r²SCAN predicts that Ge_Bi in Mg₃Rh₃Bi (R3̄m, no. 166) (1 in 4) has a substitution energy of -1.07 eV.
HSEsol predicts that the (110) HfZrAuAg surface (P4mm, no. 99) (12.2 Å film) (remark: doubtful: it includes the strain energy of another functional's geometry) has a surface energy γ of 1.78 J m-2.
HISS predicts that the (001) surface of TlFeBr4 (Pnna) (5.1 Å film) (remark: not the ground state) has a calculated band gap E_g of 3.59 eV.
r2SCAN+D3(BJ) gives Sc₃Hf₂NbN₆ (C2/m, no. 12) a near-Fermi-level density of states (DOS, window half-width ≈ 0.4 eV) of 0.293 states/eV per atom.
r2SCAN+D3(BJ) predicts that a freestanding sheet of GeBiTe₃ (P3̄1m, no. 162) (3 layers) (remark: doubtful) has a CBM effective mass of 0.11 m_0.
PET-MAD-S 1.6 (machine-learned potential) predicts that V_Ti⁰ (site 2 of 2) in Ti₈AlC₄ (I4/m, no. 87) (26-atom cell, from the pure elements) has a ΔE_f of 4.75 eV.
HSE06 gives Pd_Pt (next to 4 Al, 4 Ni and 4 Pt) in Pt₄Ni₃Al₂ (C2/m, no. 12) (1 in 16) a near-Fermi-level density of states (DOS, window half-width ≈ 0.4 eV) of 0.562 states/eV per atom.
PBEsol+D3(BJ) predicts that the (001) LiBeN surface (P2₁/c, no. 14) (7.1 Å film) has a calculated band gap E_g of 1.36 eV.
SOGGA predicts that the (001) Zr₂CoGe surface (P2₁/m, no. 11) (13.7 Å film) has a near-Fermi-level density of states (DOS, window half-width ≈ 0.2 eV) of 0.931 states/eV per atom.
r2SCAN-L gives a neutral Hf-on-Pd antisite (site 2 of 5) in HfPd14Ag (P4/mmm) (32-atom cell, from the pure elements) (remark: doubtful: it includes the strain energy of another functional's geometry) a ΔE_f of -2.96 eV.
BEEF-vdW predicts that the (110) surface of TaVW4 (P4/mmm) (8.9 Å film) has a near-Fermi-level density of states (DOS, window half-width ≈ 0.2 eV) of 0.753 states/eV per atom.
LDA gives the (101̄0) MnCoGe surface (P6₃/mmc, no. 194) (7.0 Å film) (remark: doubtful: it includes the strain energy of another functional's geometry) a surface energy γ of 2.50 J m-2.